Computed values

ZnMnF4 in P-1, no. 2 by r2SCANh (remark: not the ground state; doubtful: it includes the strain energy of another functional's geometry) → ΔE relative to the Pnc2 configuration 1.159 meV per atom